{"compound": "β-Si3N4(0001) with 6.0 NH2 and 6.0 NH per nm²", "system": "surface N atom (bonded to 2 Si, and to Ga of the adsorbate; 1.4 Å below the adsorbate-free surface's top heavy atom) beside the adsorbed product of the step N-GaEt2* + NH3 → N-GaEt(NH2)* + C2H6 (earlier: GaEt3 binds at N-H and loses Et as C2H6), coverage 0.67 per nm²", "method": "r2SCAN on r2SCAN+rVV10 geometries", "remark": "the product may have lower forms", "Bader charge of N (ground state) [e]": -2.13, "Bader charge of N (with the core hole, counting its charge) [e]": -1.62}
{"compound": "amorphous SiO2 with 4.1 OH per nm²", "system": "N atom (in a molecule with no bond to the surface; bonded to H, N and C) of intact adsorbed benzotriazole, coverage 0.69 per nm²", "method": "r2SCAN on r2SCAN+rVV10 geometries", "remark": "one small patch, and a learned potential made the glass; the surface is metastable, as it has a lower form", "Bader charge of N (ground state) [e]": -0.87, "Bader charge of N (with the core hole, counting its charge) [e]": -0.97, "adsorbate's gain of Bader electrons with the core hole (which overstates the charge transfer)": 0.10}